Compound & Space group & System & Theory & Remark & Result \\
\hline
ordered W₀.₅Mo₀.₅N & Pmm2, #25 & - & DFT-PBE & - & density of states N(E) averaged over approximately E_F ± 0.2 eV 0.515 states/eV per atom; ⟨v_F⟩ 5.545 10⁵ m/s \\
ordered Hf₀.₂₅Zr₀.₇₅C & P4/mmm, #123 & +1% (001) biaxial strain, out-of-plane dimension fixed & DFT-PBE & - & density of states N(E) averaged over approximately E_F ± 0.2 eV 0.147 states/eV per atom \\
WTi & Imma, #74 & at the lattice parameters of WMo & WC & - & density of states N(E) averaged over approximately E_F ± 0.2 eV 1.168 states/eV per atom; ⟨v_F⟩ 3.496 10⁵ m/s \\
Zr₃WRu₂Si₃ & Amm2, #38 & +3% (001) biaxial strain, out-of-plane dimension fixed & PW91 & - & density of states N(E) averaged over approximately E_F ± 0.2 eV 0.432 states/eV per atom \\
rocksalt hafnium mononitride & Fm3̄m, #225 & - & DFT (LDA) & - & density of states N(E) averaged over approximately E_F ± 0.2 eV 0.288 states/eV per atom; ⟨v_F⟩ 11.39 10⁵ m/s \\
Mn6RuPdN2 & P4/mmm & - & DFT (LDA) & doubtful & density of states N(E) averaged over approximately E_F ± 0.2 eV 1.063 states/eV per atom; spin polarization near the Fermi level 20.60 %; maximum spin magnetic moment on a single atom 2.958 μ_B \\
lithium zinc antimonide (LiZnSb) & P4/nmm, #129 & - & DFT (LDA) & doubtful & density of states N(E) averaged over approximately E_F ± 0.2 eV 0.084 states/eV per atom \\
CaPbNb2O6 & Amm2 & -4.5% uniaxial strain along [100] & DFT-PBE & - & density of states N(E) averaged over approximately E_F ± 0.2 eV 0.320 states/eV per atom \\